First-principles data

compound & space group & system & functional & remark & Zr self-force constant along the softest principal axis [eV/Å²] & middle eigenvalue of the on-site force-constant matrix of Zr [eV/Å²] & on-site IFC of Zr (stiffest axis) [eV/Å²] \\
\hline
4H-SiC & - & zirconium incorporated on the carbon sublattice ($\mathrm{Zr_{C}}$), polytype 4H, site C(k), defect charge +2, Zr off-site after relaxation & r²SCAN & - & 11.0 & 21.5 & 38.6 \\
rhombohedral Ga1 In1 O4 Zn1 & R3m & zirconium incorporated on the gallium sublattice ($\mathrm{Zr_{Ga}}$), ordered cell, defect charge +1 & HSE & its small supercell probably lowers the symmetry & 24.4 & 31.9 & 32.0 \\
cubic BP & - & zirconium incorporated on the boron sublattice ($\mathrm{Zr_{B}}$), q = +1, Zr displaced from the lattice site after relaxation & GGA-PBEsol & from a small supercell, whose images affect the defect strongly & 10.7 & 27.9 & 27.9 \\
rutile SnO$_2$ & - & zirconium incorporated on the tin sublattice ($\mathrm{Zr_{Sn}}$), electrically neutral & r²SCAN & - & 14.9 & 21.5 & 27.7 \\